Computed values

tetragonal RhTi2 (space group I4/mmm, #139), (110)-oriented surface, film thickness 6.4 Å; r²SCAN; surface energy 2.29 J m⁻²